First-principles data

CaWN$_{2}$ (space group P2$_{1}$/m, No. 11)
functional: DFT (r2SCAN)
net magnetic moment: 0.00 μB per atom

Li$_{2}$Mg$_{12}$ScInS$_{16}$ (space group P4/mmm, No. 123)
functional: DFT (r2SCAN)
net magnetic moment: 0.00 μB per atom

TiRe24Ga4 (space group I-43m)
functional: DFT (r2SCAN)
net magnetic moment: 0.00 μB per atom

Sn3SiO5 (space group Cc)
functional: DFT (r2SCAN)
net magnetic moment: 0.00 μB per atom

Ni9BC4N (space group P3m1)
functional: DFT (r2SCAN)
remark: the magnetic order is undecided
net magnetic moment: 0.45 μB per atom

ScZr$_{2}$VN$_{4}$ (space group I4/mmm, No. 139)
functional: DFT (r2SCAN)
net magnetic moment: 0.00 μB per atom

Zr$_{4}$SnB$_{2}$N$_{2}$ (space group P6$_{3}$mc, No. 186)
functional: DFT (PBEsol)
net magnetic moment: 0.00 μB per atom

SC16 gallium arsenide
functional: DFT (r2SCAN)
net magnetic moment: 0.00 μB per atom

Sb$_{3}$SeBr$_{7}$ (space group P3m1, No. 156)
functional: optB86b-vdW
net magnetic moment: 0.00 μB per atom

Tl$_{2}$CuVSe$_{4}$ (space group C222$_{1}$, No. 20)
functional: r2SCAN+rVV10
net magnetic moment: 0.00 μB per atom

Ca$_{4}$ZnO$_{5}$ (space group I4, No. 79)
functional: hybrid DFT (HSE06)
net magnetic moment: 0.00 μB per atom

CuW$_{3}$Mo$_{3}$O$_{18}$ (space group P3, No. 143)
functional: DFT (r2SCAN)
net magnetic moment: 0.00 μB per atom

SnOF$_{2}$ (space group C2/c, No. 15)
functional: r2SCAN+rVV10
net magnetic moment: 0.00 μB per atom

ordered SiSe$_{1.5}$S$_{0.5}$ (space group C2, No. 5)
functional: r2SCAN+rVV10
net magnetic moment: 0.00 μB per atom

SbTe$_{2}$ (space group P-3m1, No. 164)
functional: rev-vdW-DF2
net magnetic moment: 0.00 μB per atom

dysprosium orthogallate (space group Pnma, No. 62)
functional: DFT (r2SCAN)
remark: 4f moments left out
net magnetic moment: 0.00 μB per atom

La6YBiO12 (space group R-3)
functional: r2SCAN+rVV10
net magnetic moment: 0.00 μB per atom

NdMgAl44Si14 (space group P4/m)
functional: DFT (r2SCAN)
remark: 4f moments left out
net magnetic moment: 0.00 μB per atom

cubic LaAlO3 (space group Pm-3m)
functional: DFT (r2SCAN)
net magnetic moment: 0.00 μB per atom

Sr2Cu2ZrSe5 (space group C2/m)
functional: hybrid DFT (HSE06)
net magnetic moment: 0.00 μB per atom

Cu3Mg(OH)6Cl2 (space group P-3m1)
functional: r2SCAN+U+rVV10
remark: the magnetic order is undecided
net magnetic moment: 0.17 μB per atom

Sr$_{3}$PbSe$_{4}$ (space group Pm-3m, No. 221)
functional: r2SCAN+rVV10
net magnetic moment: 0.00 μB per atom

YIrB2 (space group Amm2)
functional: DFT (r2SCAN)
net magnetic moment: 0.00 μB per atom

CsIr$_{2}$Si$_{2}$ (space group I4/mmm, No. 139)
functional: DFT (r2SCAN)
net magnetic moment: 0.00 μB per atom